| Formula | System | Theory | Remark | ε(+1/0) − E_VBM, Si0.75Ge0.25 [eV] | ε(0/-1) − E_VBM, Si0.75Ge0.25 [eV] |
|---|---|---|---|---|---|
| O-vacancy–H complex near the SiO2/Si0.75Ge0.25(001) interface (Si0.75Ge0.25 strained to Si) | 0.3 Å from interface 1 on the Si0.75Ge0.25 side | HISS | one site in one model; the same calculation in HSE06 missed its lab check | 0.68 | 1.03 |